Compound  Symmetry  Functional  Log moment slope with log volume  Hydrostatic bulk modulus [GPa]
Ba$_{3}$CuSr$_{2}$  C2/m, no. 12  r2SCAN  1.81  10.9
PdPt5  P4/mmm  r2SCAN  22.1  245
MgNi2Pt9  P4/mmm  r2SCAN  1.09  236
Al$_{3}$Mg$_{2}$Mn  Cmcm, no. 63  r2SCAN  1.09  70.7